{"formula": "Hf₃ZrPd₄Ge₄", "sg": "Cm", "xc": "HSE06", "remark": "doubtful: it includes the strain energy of another functional's geometry", "energy relative to the composition-weighted average of ZrPdGe and HfPdGe in their P63mc forms [meV per atom]": -0.783}